Calculated properties

Crystal & Case & Theory & Remark & Adsorption energy (negative if bound) [eV] \\
\hline
CF4 adsorbed on dried amorphous SiO2, with strained, exposed Si and 1.4 free OH per nm² & coverage 0.69 per nm², intact & ωB97M-V//r2SCAN+rVV10 & the same calculation in r2SCAN+rVV10 missed its lab check; one small patch, and a learned potential made the glass; the surface is metastable, as it has a lower form & -0.32 \\